{"compound": "PtPd2Al", "space_group": "I4/mcm, #140", "system": "(101)-oriented surface, 8.9 Å film", "method": "DFT-r2SCAN", "mean NN distance [angstrom]": 2.521, "vertical distance between the film's topmost and bottommost nuclei [angstrom]": 7.062, "shortest interatomic distance d_min [angstrom]": 2.494}
{"compound": "CrPd3Cu3", "system": "(0001) slab, about 11 Å thick (on the ordered crystal's own axes), with Ti for the outermost Cr", "method": "DFT-PBEsol", "vacuum work function [eV]": 4.88}
{"compound": "LaGa2Al2", "space_group": "I4/mmm, #139", "system": "Ba_{La}, 1 in 9", "method": "DFT-PBEsol", "DOS near EF (about ±0.4 eV) [states/eV per atom]": 0.436}
{"compound": "Mn4FePtNi4", "space_group": "P4mm, #99", "system": "(110)-oriented surface, 6.1 Å film", "method": "PET-OMat-S (machine-learned potential)", "E_surf [J/m²]": 1.88}
{"compound": "Ga5N3P2", "space_group": "R3m, #160", "system": "Va_{Ga}^{0} (site 2 of 5), 30-atom cell", "method": "DFT-r2SCAN", "mean radial shift ⟨Δr⟩ of the defect's first neighbours (negative if inward) [angstrom]": 0.363, "maximum host-atom displacement [angstrom]": 0.421}
{"compound": "LaCN2F", "space_group": "P21/m", "method": "PET-MAD-S 1.6 (machine-learned potential)", "B0 [GPa]": 82}
{"compound": "δ-AuSn", "system": "W_{Au}, 1 in 16", "method": "DFT-PBEsol", "DOS near EF (about ±0.4 eV) [states/eV per atom]": 0.440}
{"compound": "ordered Hg0.6Zn0.4Te", "space_group": "Cm, #8", "system": "Va_{Te}^{0} (site 1 of 5), 30-atom cell", "method": "DFT-r2SCAN", "mean radial shift ⟨Δr⟩ of the defect's first neighbours (negative if inward) [angstrom]": 0.054, "maximum host-atom displacement [angstrom]": 2.010}